Simulation summary

formula & symmetry & theory & electron effective mass [m_e] \\
\hline
NaYTl$_{2}$Cl$_{6}$ & R$\bar{3}$ & PBEsol & 0.65 \\
Ir$_{2}$P$_{3}$N & P2$_{1}$ & PBEsol & 1.43 \\